First-principles data

Q: What does HSE give for 1T-zirconium disulfide (remark: of the electrons alone, at long wavelengths)?
A: The index of refraction (n) is 2.50 and the birefringence δ is 0.931.
In experiments on it, the refractive index is 3.14 (in the basal plane).

Task: estimate the HSE result for cubic boron arsenide (remark: of the electrons alone, at long wavelengths).
Answer: index of refraction (n) 2.98 and birefringence δ 0.000
In the lab, it shows a refractive index of 3.04 (zincblende, at 908 nm).